Calculated properties

Mg1 Se4 Te2 Zn5 in No. 157, (10-10)-oriented surface, t_film = 12.4 Å | r2SCAN | surface energy: 0.3 J/m^2
Cl6 Rb2 Te1 in No. 87, (101)-oriented surface, t_film = 17.7 Å | PBEsol | surface energy: 0.1 J/m^2
LaIrRhAs2 in P4/nmm, (100) surface, 6.5 Å film | HISS (remark: doubtful: it includes the strain energy of another functional's geometry) | surface energy: 1.2 J/m^2
Ca3Ag3AsSb2 in P-62m, (10-10) surface, 12.7 Å film | PET-OMat-S (machine-learned potential) | surface energy: 0.7 J/m^2
Co4 Zn1 in No. 87, (110)-oriented surface, t_film = 7.8 Å | HSE06 (remark: doubtful: it includes the strain energy of another functional's geometry) | surface energy: 1.9 J/m^2
Ni5Al in Pmmn, (001) surface, 9.9 Å film | SevenNet-0 (machine-learned potential) | surface energy: 2.1 J/m^2
RbKPtTe2 in Imm2, (100) surface, 4.0 Å film | vdW-DF2 (remark: doubtful: it includes the strain energy of another functional's geometry) | surface energy: 0.5 J/m^2
Zn2GeTe4 in I-42m, (101) surface, 16.0 Å film | PBEsol | surface energy: 0.3 J/m^2